DFT results

* HF adsorbed on AlN(10-10), with one F on each top Al and one H on each top N, coverage 1.08 per nm², intact: ωB97M-V//r2SCAN+rVV10 (remark: not checked against measurements) Ead (negative values indicate attraction to the surface) -0.50 eV
* BF3 adsorbed on fluorinated α-Al2O3(0001), with 15.3 bridging F per nm², coverage 0.73 per nm², intact: r2SCAN+rVV10 (remark: not checked against measurements) Ead (negative values indicate attraction to the surface) -0.26 eV
* SiBr₄ adsorbed on the Si-terminated (112) surface of tetragonal MoSi₂: rev-vdW-DF2 (remark: this method missed its lab check) adsorption energy, with more negative values meaning stronger binding -0.54 eV, formation energy relative to HBr(g), SiH₄(g) and H₂(g) -3.53 eV
* SiMe3(NEt2) adsorbed on TiN(111), with a full layer of O in the places of the next N, coverage 1.08 per nm², intact: r2SCAN+rVV10 (remark: not checked against measurements; an idealized termination; a bond of the surface opens) Ead (negative values indicate attraction to the surface) -1.23 eV
* MoH2Cp2 adsorbed on Si-terminated Mo3Si(110): RPBE//rev-vdW-DF2 (remark: the same calculation in rev-vdW-DF2 missed its lab check) adsorption energy, with more negative values meaning stronger binding 0.24 eV, formation energy (reference species: Mo(s), CH₄(g), H₂(g)) 13.36 eV
* SiMe3Cl adsorbed on amorphous HfO2 with 6.7 OH per nm², coverage 0.84 per nm², intact: r2SCAN+rVV10 (remark: not checked against measurements; one small patch, and a learned potential made the glass) Ead (negative values indicate attraction to the surface) -0.86 eV
* NbBr5 adsorbed on Si-terminated NbSi2(10-12): r2SCAN+rVV10//rev-vdW-DF2 (remark: the same calculation in rev-vdW-DF2 missed its lab check; some starts fell apart, so it may be short-lived) adsorption energy, with more negative values meaning stronger binding -2.97 eV, formation energy (reference species: Nb(s), HBr(g), H₂(g)) -6.87 eV
* H2 adsorbed on bare Ru(0001), coverage 0.99 per nm², intact: rev-vdW-DF2 (remark: the same calculation in r2SCAN+rVV10 missed its lab check; partly dissociated, with a bond stretched by over 18%; at best metastable, as a reacted form is lower in r2SCAN+rVV10) Ead (negative values indicate attraction to the surface) -0.52 eV
* NH₃ adsorbed on the clean m-ZrO₂(001) surface, coverage 0.93 per nm², intact: HSE06-D3//r2SCAN+rVV10 (remark: the surface is metastable, as it has a lower form) Ead (negative values indicate attraction to the surface) -1.48 eV
* Si(100)-(2×1) with one NH₂ and one H on each dimer (NH₂ all on the same side of the row) and adsorbed BF₃, coverage 0.85 per nm², intact: rev-vdW-DF2//r2SCAN+rVV10 (remark: not checked against measurements) Ead (negative values indicate attraction to the surface) -1.32 eV
* N₂O on OH-terminated 4H-SiC(0001), all top-layer Si dangling bonds capped by OH, coverage 1.02 per nm², intact: ωB97M-V//r2SCAN+rVV10 (remark: not checked against measurements; an idealized termination) Ead (negative values indicate attraction to the surface) -0.23 eV
* Al(iPr-amd)I2 on the Al/Co-terminated CoAl(110) surface, iPr-amd: N,N'-diisopropylacetamidinate: optB88-vdW//rev-vdW-DF2 (remark: the same calculation in rev-vdW-DF2 missed its lab check; an adsorbate has partly split) adsorption energy, with more negative values meaning stronger binding -3.50 eV, formation energy with Al(s), CH₄(g), NH₃(g), HI(g) and H₂(g) as reference species -0.61 eV